Calculated properties

cubic CoSi (100)/antiferroelectric PbZrO₃ (001) contact / r2SCAN+rVV10 with HSE06 band edges (remark: this method failed a lab check: a barrier's change between two metals on one substrate) / n-type barrier height: 0.923 eV / p-type barrier height: 2.61 eV
ZrC (100) contact to ML arsenene / r2SCAN+rVV10 with HSE06 band edges (remark: this method failed a lab check: a barrier's change between two contacts, against spectra) / n-type barrier height: 0.606 eV / p-type barrier height: 1.50 eV
Ta₂O₅ (110)/Bi (0001) interface / r2SCAN+rVV10 with HSE06 band edges / n-type barrier height: 2.10 eV
face-centered cubic Al (110)/cubic La₂O₃ (110) contact / r2SCAN+rVV10 with HSE06 band edges (remark: this method failed a lab check: a barrier's change between two metals on one substrate) / n-type barrier height: 0.419 eV / p-type barrier height: 4.49 eV
I4/mcm Mo5Ge3(110) on Pnma SrH2(100) / r2SCAN+rVV10 with HSE06 band edges (remark: this method failed a lab check: a barrier's change between two metals on one substrate) / n-type barrier height: 1.57 eV / p-type barrier height: 2.64 eV
Fm-3m Ag(111) on P42/mnm MnF2(101) / r2SCAN+rVV10 with HSE06 band edges (remark: this method failed a lab check: a barrier's change between two metals on one substrate) / n-type barrier height: 2.22 eV / p-type barrier height: 2.60 eV
β-DyH₂ (110)/monoclinic InGa₃N₄ (010) [wurtzite (11-20)] contact / r2SCAN+rVV10 with HSE06 band edges (remark: this method failed a lab check: a barrier's change between two metals on one substrate; 4f levels left out) / n-type barrier height: 0.0338 eV / p-type barrier height: 2.15 eV
GaP (100)–HfSi₂ interface / r2SCAN with HSE06 band edges (remark: this method failed a lab check: a barrier's change between two contacts on one III–V crystal; this method failed a lab check: a barrier's change between two nitrides or other such compounds on Si or Ge) / n-type barrier height: 1.20 eV / p-type barrier height: 1.04 eV